- a-InGaZnO4, O atom (bonded to 2 In and 1 Ga; 3.69 Å from the defect) at an O vacancy holding one H (charge -1; as H on metal; the missing O was bonded to 2 In, 1 Ga and 1 Zn; nearest metals In at 1.6 Å, In at 2.0 Å, Zn at 2.2 Å, Ga at 3.3 Å and Ga at 3.4 Å): r2SCAN meta-GGA (remark: not checked against measurements; a learned potential made the glass; metals trap two of the electrons, and in HSE06 such forms are almost never as stable as charge +1; without the cell's charged background, about 0.2 eV higher per unit of positive charge; with the core hole its sign may differ) O 1s XPS binding energy shift (initial-state approximation) referenced to the mean of all O sites in the defect-free film -0.17 eV, initial-state ΔBE(O 1s) vs. the same atom without the defect -0.24 eV